Calculated properties

| Crystal | Space group | System | Functional | Remark | Result |
|---|---|---|---|---|---|
| wet-etch step in which aqueous NH2OH, reacting through its O, breaks the Sn-O bond of Sn(OH)3-OSn(OH)3 (cluster model for SnO2) | - | explicit solvation by 3 further H2O, 1 mol dm⁻³ etchant, mechanism in which the metal first coordinates the new ligand | ωB97M-V/C-PCM//B3LYP-D4 | this method missed its lab check; the metal has fewer neighbors than in many solids, so may react far more easily than its film; the metal may hold too few waters; ωB97M-V's barriers on metals are below measured ones; forms with a further bridge, which can be much lower, were left out | activation free energy at 25 °C (largest rise from the reactants or any earlier minimum) 65.7 kJ/mol; per-bond log10 TST rate (rate in s⁻¹) for 1 M etchant at T = 25 °C 1.3 |
| anatase (TiO2) | - | aluminum dopant on a titanium site next to hydrogen at an interstitial site (Al_Ti–H_i), ground-state structure at each charge state q | HSE06 | not checked against measurements | relaxation volume ΔV_rel of the 0 charge state -1.5 Å³; rate of change of formation energy with (001) in-plane biaxial tensile strain at charge 0 -9 meV/%; rate of change of the formation energy with uniaxial-stress tensile strain along [100], q = 0, lowest value over orientations -11 meV/%; strain derivative of the defect formation energy for uniaxial stress along [100] (tensile strain positive), charge state 0, maximum over defect orientations 3 meV/% |
| neutral Re atom interacting with a neutral Bi atom in vacuum | - | lowest state found, referenced to the free atoms | scalar-relativistic PBE0 | not checked against measurements | energy relative to the separated atoms at R = 1 Å 367.1 eV; energy relative to the separated atoms at R = 1.1 Å 236.4 eV |
| aqueous cleavage of the Si-N bond of Si(NHSiH3)3-NH2 (a cluster model of silicon nitride) by water (helped by NH4⁺) | - | plus 3 explicit H2O, etchant conc. 1 M, proceeding associatively | r2SCAN-D4/SMD//B3LYP-D4 | this method missed its lab check; the change with temperature is unreliable; the vibrations don't confirm a saddle; ωB97M-V's Si-N barriers are far below those from measured etch rates | per-bond log10 TST rate (rate in s⁻¹) for 1 M etchant at T = 80 °C 3.0 |
| AlN, layered hexagonal, buckling suppressed by constraint, cation-site dopants Ca (8.33%) and Ta (4.17%) | - | fully relaxed, single Al42Ca4Ta2N48 SQS | r2SCAN+rVV10 | - | effective number of nearest neighbors of Al 4.5; mean bond length at Al sites 1.957 Å; effective number of nearest neighbors of Ca 4.9; mean bond length at Ca sites 2.233 Å; effective number of nearest neighbors of Ta 4.6; mean bond length at Ta sites 1.989 Å |
| Si at the Σ17 (410)[001] symmetric tilt grain boundary in fcc Cu | - | substituting for Cu, 3.79 solute atoms per nm² | r2SCAN + Landauer transport | this method missed its lab check on pure metals' clean boundaries; may not be converged | ΔRA relative to the clean boundary 0.175 fΩ m²; ASR (area-specific resistance) 0.304 fΩ m²; ⟨R⟩, average electron reflection probability 25.6 %; Landauer–Büttiker conductance per unit area 0.8445 ×10¹⁵ S/m² |
| polar o-phase (Pca21) ZrO2 (010) film with 2 layers of metal ions and vacuum on both sides | - | polar axis along c, clean surfaces | HSE06 on r2SCAN+rVV10 geometries | not checked against measurements; the film left that phase as it relaxed, and what it became depends on the search | surface excess energy per unit area relative to the parent crystal, averaged over both sides 1.160 J/m2; ΔE vs. bulk monoclinic (P21/c) 1033.1 meV per cation; magnitude of the vacuum-level step across the film 0.00 eV |
| the Al vacancy on Al/Zr-terminated L12 Al3Zr(111) | - | ideal cut | RPBE + transition-state theory with r2SCAN vibrations | the same calculation in r2SCAN missed its lab check on pure metals' adatoms | decimal logarithm of the defect diffusivity in cm²/s at 300 °C -11.2; log10 of the mass-transfer surface diffusivity δs·Ds in cm^3/s at 100 °C, stoichiometric composition -45.8; log10 of the mass-transfer surface diffusivity δs·Ds in cm^3/s at 300 °C, stoichiometric composition -33.0; log10 of the mass-transfer surface diffusivity δs·Ds in cm^3/s at 400 °C, stoichiometric composition -29.5 |
| solid In2(C6H9F3NO)2(Me)4 (C6H9F3NO has SMILES CC(C)(C)N=C([O-])C(F)(F)F) | - | molecular crystal, SG P21/c, 2 f.u./primitive cell, hypothetical packing from the Al analog, disordered structure modeled as ordered | rev-vdW-DF2 | - | mean bond length ⟨d(In–N)⟩ 2.443 Å; mean bond length ⟨d(In–O)⟩ 2.383 Å; mean bond length ⟨d(In–C)⟩ 2.151 Å; shortest intermolecular H···H distance 2.19 Å; shortest intermolecular d(C···H) 2.84 Å; shortest intermolecular C···C distance 3.45 Å |
| gas-phase dissociative electron attachment e⁻ + dmp → (CH3)2NCH2CH2⁻ + CH2 | - | parent molecule: 3-dimethylaminopropyl radical | PBE0-D3(BJ)//ωB97X-D3(BJ) | not checked against measurements | reaction threshold energy from thermochemistry at 0 K 4.09 eV |
| (0001)-oriented 4H-SiC whose topmost Si atoms each carry one chemisorbed H | - | MoOCl4 adsorbed, 0.98 nm² supercell | rev-vdW-DF2//r2SCAN+rVV10 | not checked against measurements; an electron probably moves on adsorption; on the hexagonally stacked one of this polytype's two terraces | energy of molecular adsorption, with negative values meaning bound -0.39 eV |
| 2H-WSe2 | #194 | hydrogen dopant on a selenium site (H_Se) | HSE06 | this method missed its lab check | (+/0) defect level above the top of the valence band 0.40 eV; (+/0) defect level below the bottom of the conduction band 1.11 eV; (0/−) defect level above the top of the valence band 1.04 eV; (0/−) defect level below the bottom of the conduction band 0.48 eV |
| isolated slab with 6 metal-atom layers built from bulk antipolar Pbca HfO2 in the (100) orientation | - | indices based on a 10.0 × 5.2 × 5.0 Å unit cell, F substituted for 1 O per 26 Å² on each face, 2 F per O removed | r2SCAN+rVV10 | not checked against measurements | Δd_1,2/d_bulk (cation layers counted from the surface, average of both surfaces) 0.6 %; Δd_2,3/d_bulk (cation layers counted from the surface, average of both surfaces) 0.1 %; Δd_3,4/d_bulk (cation layers counted from the surface, average of both surfaces) 0.0 % |
| amorphous InGaZnO4 | - | Ga atom (bonded to 4 O; 3.45 Å from the defect) at an O vacancy (charge 0; the missing O was bonded to 1 In, 1 Ga and 1 Zn; nearest metals Ga at 1.8 Å, In at 2.1 Å, Zn at 2.4 Å, Ga at 2.8 Å and Ga at 3.2 Å) | r2SCAN | such values missed their lab check; a learned potential made the glass; it may ionize in a larger cell | ⁷¹Ga NMR quadrupolar coupling parameter C_Q 17.6 MHz; EFG asymmetry parameter η 0.74 |
| a free-standing (111) film of 5 cation layers cut from cubic (fluorite, Fm-3m) CeO2 | - | with 1 × (O replaced by 2 F) on each face per 51 Å² cell | one-shot HSE06 on r2SCAN+rVV10 orbitals and geometries | not checked against measurements; the k-mesh can miss a band edge | mean IE of the two faces 8.27 eV |
| amorphous Al2O3 with 7.2 OH per 100 Å² of surface | - | reaction O-[C4H12NSi]* + WCl5 → O-WCl4* + [C4H12NSi]Cl at a full inhibitor layer of bis(dimethylamino)dimethylsilane (bound by SiMe2(NMe2)2 + H* → SiC4H12N* + C2H7N; 1.8 per nm²), less one molecule per cell,, 1.11 nm² supercell, gas pressure 10 Pa | transition-state theory on optB88-vdW//r2SCAN+rVV10 | not checked against measurements; an unconfirmed saddle; one patch of a glass that a learned potential made; other bonds change too; the slab has a lower form; with estimated vibrations | log10 of the net rate per site in s⁻¹ at 250 °C, ignoring competing reactions 4.0; log10 of the net rate per site in s⁻¹ at 400 °C, ignoring competing reactions 4.0; log10 of the net rate per site in s⁻¹ at 550 °C, ignoring competing reactions 3.9 |